Computed values

Formula  Symmetry  System  Functional  Result
Ta6C5  C2/m  +1% biaxial strain in the (001) plane  DFT-PBEsol  atomic volume 11.9 Å3/atom
TaWMo2  C2/m  -  DFT (r2SCAN)  cell parameter a 5.530 angstrom; lattice parameter b 8.971 angstrom; c 2.775 angstrom; crystallographic density D_x 14.27 g/cm³; mean distance to the closest neighbouring atom 2.751 angstrom; interaxial angle β in the conventional cell 109.8 degrees
Ba3S2Se  P-3m1, #164  -  DFT-PBEsol  conduction-band effective mass 0.41 m_e
NiPdIn2  P4/mmm, #123  +2.25% shear strain between [001] and [100]  DFT (r2SCAN)  mean distance to the closest neighbouring atom 2.741 angstrom; shortest Ni–X distance (X in the first shell) 2.741 angstrom; distance from nickel to the furthest atom in its first coordination sphere 2.800 angstrom
GaLiNiCa  R3m, #160  -  hybrid DFT (HSE06)  second-order elastic constant C33 51.37 GPa; second-order elastic constant C44 19.06 GPa; Hill-averaged Poisson ratio 0.304; polycrystalline P-wave velocity 4.420 km s⁻¹; transverse wave speed c_T in a polycrystalline solid 2.344 km s⁻¹; Debye characteristic temperature from elastic data 292.7 K
RuNb2TiN2  Imm2, #44  -  r2SCAN+SOC  density of states N(E) averaged over approximately E_F ± 0.2 eV 0.460 states/eV per atom
PtNO2F6  Cmmm, #65  at 2 GPa  HSE06+D3(BJ)  atomic volume 12.4 Å3/atom
Al3GaInN5  R3m, #160  -  DFT (r2SCAN)  ΔH_f -1.03 eV/atom